amorphous InGaZnO$_{4}$ (a-InGaZnO$_{4}$), O atom (of a hydroxyl; neighbours Zn at 1.98 Å (which has 5 O), Zn at 2.14 Å (5 O), In at 2.36 Å (6 O); H at 0.967 Å; 0.97 Å from the defect) at interstitial H (charge -1; as a hydroxyl; nearest metals Zn at 2.5 Å, Zn at 2.5 Å, Ga at 2.7 Å, In at 2.9 Å and Ga at 3.0 Å) | r²SCAN (remark: such values missed their lab check; a learned potential made the glass; it may ionize in a larger cell; metals trap two of the electrons, and in HSE06 such forms are almost never as stable as charge +1) | ¹⁷O quadrupolar coupling constant C_Q -6.51 MHz | asymmetry η$_{Q}$ of the quadrupole coupling tensor 0.23